Mo2TiTaP4 (Amm2)
functional: r2SCAN meta-GGA
density of states within about 0.2 eV of the Fermi level: 0.344 states/eV per atom